Calculated properties

AM05 predicts that C$_{4}$TaW$_{2}$Zr (P2/m) has a calculated E$_{g}$ of 0.00 eV.
r2SCAN predicts that ordered Cs$_{2}$CaCl$_{2}$I$_{0.5}$Br$_{1.5}$ (Amm2) (ε_[010] = -1%, uniaxial) has a calculated E$_{g}$ of 5.09 eV.
HSE06@PBE predicts that HfSi2O6 (C222) has a calculated E$_{g}$ of 6.72 eV.
HSE06+D3(BJ) predicts that Ge$_{3}$SSe$_{3}$Te$_{2}$ (P3m1) (-3.6% equibiaxial strain in (0001)) has a calculated E$_{g}$ of 0.00 eV.
HSE06 predicts that As$_{4}$Ga$_{7}$Sb$_{3}$ (R3) has a calculated E$_{g}$ of 0.99 eV.
HSE06 predicts that HfMn2Sb2 (I4/mmm) has a calculated E$_{g}$ of 0.00 eV.
r2SCAN predicts that Hg$_{2}$PbSe$_{4}$Zn (Pm) has a calculated E$_{g}$ of 0.00 eV.
MN12-SX predicts that LiVTe2 (P63/mmc) (remark: doubtful: the gap is so narrow that the bands may be crossed or inverted) has a calculated E$_{g}$ of 0.12 eV.